Crystal	Space group	System	experiment	Method	Remark	Result
3R-CuInO2	-	-	-	DFT (LDA)	doubtful: it includes the strain energy of another functional's geometry	formation enthalpy -1.27 eV atom⁻¹
Ta3Nb2Si5	Immm	-	-	DFT-PBEsol	-	DOS near E_F (about ±0.4 eV) 0.617 states/eV per atom
SiGe	P-3m1	Bi substituting for Ge (next to 4 Si), 1 in 16	-	DFT-PBE	-	energy of substitution 1.65 eV
WGeSi	I4mm	(110) surface, 9.2 Å film	-	PET-OMat-S (machine-learned potential)	-	surface energy σ 1.72 J/m^2
α-quartz SiO2	P3221	(0001) surface, 10.9 Å film	SiO2 (amorphous): ionisation energy 9.4 eV	DFT-PBE	-	ionization energy 8.32 eV
MgPb	Pmma	(100) surface, 16.0 Å film	-	PBE+D3(BJ)	doubtful: it includes the strain energy of another functional's geometry	surface energy σ 0.57 J/m^2
Al3PAs2	No. 44	neutral Al vacancy defect (VAl) (next to 3 As and 1 P), supercell size: 30 atoms	-	DFT-r2SCAN	-	average outward breathing displacement of the defect's nearest neighbours -0.085 Å; largest displacement magnitude among host-lattice atoms 0.172 Å
lithium aluminum hydride Li3AlH6	No. 148	Ge on the Al site (GeAl) (site 2 of 2), 1 of 4 replaced	-	DFT-r2SCAN	-	calculated largest gap near E_F 2.146 eV; calculated energy gap between occupied and unoccupied states 0.060 eV
GaAlBAs3	No. 156	-	-	HSEsol	-	calculated largest gap near E_F 1.021 eV; calculated energy gap between occupied and unoccupied states 1.021 eV
InAl4P3As2(010) surface	No. 8	8.0 Å thick film	-	DFT-PBE	-	average distance from each atom to its closest neighbor 2.397 Å; film thickness t from the outermost nuclear positions 6.907 Å; shortest interatomic distance d_min 2.341 Å
Sb2Te3	No. 166	2D form, 1 monolayer	-	DFT-r2SCAN	-	ionization energy 4.99 eV
TlCl	Cmcm	Pb substituting for Tl, under -0.5% of biaxial strain in the (100) plane, 25% Pb	-	DFT-PBEsol	-	lattice parameter a 4.206 Å; length of lattice vector b 11.81 Å; lattice parameter c 4.640 Å; average bond length at the dopant site (9 nearest neighbors) 3.329 Å; relative variation of the volume per atom -0.353 %
scandium indium sulfide ScInS3	No. 8	(010) slab, 7.6 Å thick film	-	DFT (LDA)	-	ionization energy 6.58 eV
scandium indium oxide ScInO3	No. 155	neutral Sc vacancy defect (VSc), 40-atom simulation cell, with respect to the elemental phases	-	MACE-MPA-0 (machine-learned potential)	-	defect formation energy 12.35 eV
niobium nitride NbN	-	(10-10)-oriented film, ~8 Å thick, outermost Nb replaced by Hf	-	PW91	-	calculated band gap 0.00 eV
Ga3AlAs2Bi2(010) surface	No. 8	8.6 Å thick film	-	DFT-PBE	-	average distance from each atom to its closest neighbor 2.559 Å; film thickness t from the outermost nuclear positions 7.333 Å; shortest interatomic distance d_min 2.472 Å
Sb2ScFeO6	R3m	-	-	DFT-PBEsol	not the ground state	ρ 5.305 g/cc; average distance from each atom to its closest neighbor 1.977 Å; lattice parameter a 5.720 Å; lattice parameter c 14.59 Å; avg. distance from Sb to its 6 NNs 2.528 Å
InAlAsP	No. 31	-	-	DFT-PBE	-	formation enthalpy -0.38 eV atom⁻¹
magnesium zinc sulfide MgZn3S4	No. 31	(100) slab, 5.7 Å thick film	-	DFT-PBEsol	-	surface energy σ 0.53 J/m^2
niobium carbide Nb2C	No. 164	(11-20) slab, 4.7 Å thick film	-	PET-MAD-S 1.6 (machine-learned potential)	-	surface energy σ 3.21 J/m^2
Fe2Ni3	Immm	-	-	DFT-PBE	-	DOS near E_F (about ±0.2 eV) 0.870 states/eV per atom; near-E_F spin polarization -62.93 %; largest atomic spin magnetic moment 2.683 Bohr magnetons
Zn2SSe(010) surface	No. 26	13.4 Å thick film	-	SevenNet-l3i5+D3(BJ) (machine-learned potential)	-	surface energy σ 0.56 J/m^2
B31 NiSi(001) surface	-	11.0 Å thick film	-	DFT-PBEsol	-	DOS near E_F (about ±0.2 eV) 0.371 states/eV per atom
Sn4S5Se3	No. 156	neutral antisite Se on the Sn sublattice (SeSn) (site 2 of 4), 36-atom simulation cell, with respect to the elemental phases	-	DFT (LDA)	doubtful: it includes the strain energy of another functional's geometry	defect formation energy 1.63 eV